Simulation summary

Q: What does HSE06+D3(BJ) give for CS2 in P63/mmc, No. 194 (1.5 GPa) (remark: doubtful: it includes the strain energy of another functional's geometry)?
A: The relative enthalpy ΔH vs. the P42/mnm polymorph is 1428 meV per atom.

Q: What does DFT-PBEsol give for CSe2 in Pa-3, No. 205 (2 GPa) (remark: doubtful: it includes the strain energy of another functional's geometry)?
A: The relative enthalpy ΔH vs. the P42/mnm polymorph is -16.20 meV per atom.

Q: What does PET-MAD-S 1.6 (machine-learned potential) give for CTe2 in P41212, No. 92 (2 GPa) (remark: doubtful: it includes the strain energy of another functional's geometry)?
A: The relative enthalpy ΔH vs. the P42/mnm polymorph is -232.3 meV per atom.